First-principles data

Q: What does r2SCAN give for LiICl6 (space group R-3)?
A: The theoretical lowest direct bandgap is 2.67 eV.

Task: estimate the HSE06 result for LiNbRhAl (space group F-43m).
Answer: theoretical lowest direct bandgap 1.33 eV